reaction Rh(CH2CHCHCH2)(Cp)* + O* → Rh(cyclo[CCHCHCHCH])(CH2CHCHCH2)* + OH* on Rh(111) precovered with 10.2 O per nm², slab cell with a surface area of 1.57 nm² / harmonic transition-state theory on optB88-vdW//rev-vdW-DF2 (remark: the same calculation in rev-vdW-DF2 missed its lab check on clean surfaces' barriers; an adsorbate's ring lies on the surface, and has nearly left its metal; the barrier may be too high, as the path starts above the reactants' lowest state; may be too fast, as any rise to the separated fragments isn't counted) / log10 of the forward rate constant in s⁻¹ (200 °C, per site at unit coverages) -1.2 / log10 of the forward rate constant in s⁻¹ (300 °C, per site at unit coverages) 1.5 / log10 of the forward rate constant in s⁻¹ (400 °C, per site at unit coverages) 3.4
the reaction CO* → C* + O* on Ir(211) precovered with 9.1 CO per nm², 1.09 nm² cell / harmonic transition-state theory on RPBE//rev-vdW-DF2 / log10 of the forward rate constant in s⁻¹ (200 °C) -17.9 / log10 of the forward rate constant in s⁻¹ (300 °C) -12.6 / log10 of the forward rate constant in s⁻¹ (400 °C) -8.9 / log10 of the backward rate constant in s⁻¹ (300 °C, per site at unit coverages) 5.3 / log10 of the reaction probability per collision from the gas (300 °C, if the layer doesn't block it) -21.8
reaction TiCpCl3* → TiCpCl2* + Cl* on Si-terminated C54-TiSi2(111) precovered with 5.1 I per nm², slab cell with a surface area of 1.36 nm² / harmonic transition-state theory on r²SCAN+rVV10//rev-vdW-DF2 (remark: the same calculation in rev-vdW-DF2 missed its lab check on clean surfaces' barriers; may be too fast, as any rise to the separated fragments isn't counted) / log10 of the forward rate constant in s⁻¹ (200 °C) 5.8 / log10 of the forward rate constant in s⁻¹ (300 °C) 6.8 / log10 of the forward rate constant in s⁻¹ (400 °C) 7.6
Si<sub>3</sub>H<sub>8</sub>* → SiH<sub>3</sub>SiH<sub>2</sub>SiH<sub>2</sub>* + H* over Si-terminated tetragonal MoSi<sub>2</sub>(112) in the presence of 4.0 N(CH<sub>3</sub>)<sub>2</sub> per nm², slab cell with a surface area of 1.24 nm² / harmonic transition-state theory on RPBE//rev-vdW-DF2 (remark: the reactant is unbound in this method, so this means little) / log10 of the forward rate constant in s⁻¹ (200 °C) -2.9 / log10 of the forward rate constant in s⁻¹ (300 °C) -0.2 / log10 of the forward rate constant in s⁻¹ (400 °C) 1.6
reaction Ru(C6H6)(chd)* → Ru(cyclo[CCHCHCHCHCH])(chd)* + H* on Ru(10-15) precovered with 11.8 H per nm², 1.69 nm² cell, chd: 1,3-cyclohexadiene / harmonic transition-state theory on rev-vdW-DF2 (remark: this method missed its lab check on clean surfaces' barriers; an adsorbate's ring lies on the surface, and has nearly left its metal; may be too fast, as any rise to the separated fragments isn't counted) / log10 of the forward rate constant in s⁻¹ (200 °C) 6.3 / log10 of the forward rate constant in s⁻¹ (300 °C) 7.5 / log10 of the forward rate constant in s⁻¹ (400 °C) 8.4
reaction cyclo[C(CH3)CH2CH2CHCH]* → MeCpH* + H* on Al-terminated D023-ZrAl3(110), MeCpH: 1-methylcyclopentadiene / harmonic transition-state theory on RPBE//rev-vdW-DF2 / log10 of the forward rate constant in s⁻¹ (200 °C) 0.8 / log10 of the forward rate constant in s⁻¹ (300 °C) 3.0 / log10 of the forward rate constant in s⁻¹ (400 °C) 4.5 / log10 of the backward rate constant in s⁻¹ (300 °C, per site at unit coverages) 5.6
reaction Ru(Me-amd)2(CO)2* → Ru(Me-amd)(CO)2* + Me-amd* on Al/Ru-terminated RuAl(110), Me-amd: N,N'-dimethylacetamidinate / harmonic transition-state theory on rev-vdW-DF2 (remark: this method missed its lab check on barriers) / log10 of the forward rate constant in s⁻¹ (200 °C) 7.3 / log10 of the forward rate constant in s⁻¹ (300 °C) 8.4 / log10 of the forward rate constant in s⁻¹ (400 °C) 9.2 / log10 of the backward rate constant in s⁻¹ (300 °C, per site at unit coverages) -0.3 / log10 of the reaction probability per collision from the gas (300 °C) 0.0
reaction EtCpH* → (EtCp)* + H* on Al-terminated NiAl(100), EtCpH: 1-ethylcyclopentadiene / harmonic transition-state theory on RPBE//rev-vdW-DF2 / log10 of the forward rate constant in s⁻¹ (200 °C) 6.3 / log10 of the forward rate constant in s⁻¹ (300 °C) 7.7 / log10 of the forward rate constant in s⁻¹ (400 °C) 8.7 / log10 of the backward rate constant in s⁻¹ (300 °C, per site at unit coverages) 3.6 / log10 of the reaction probability per collision from the gas (300 °C) -0.4